DFT results

We ran r2SCAN on NpRh2Ge2 in I4/mmm and found that its heat of formation is -0.83 eV atom⁻¹.